1. thermal atomic layer deposition of Rh on Rh(211) using [RhCl(CO)2]2 and N2H4, doses: 10 Pa for 2 s then 100 Pa for 10 s, with 5 s purges: a mean-field microkinetic model on optB88-vdW//rev-vdW-DF2 (worse than guessing on published processes) (remark: this model missed its lab check; every site acts as a step edge in the model; the model has no sink for the precursor's carbon, so any that stays limits growth; unlimited, CVD-like growth from an endless supply of gas) net Rh growth per cycle at 300 °C 76 atoms/nm², net Rh growth per cycle at 400 °C 2100 atoms/nm²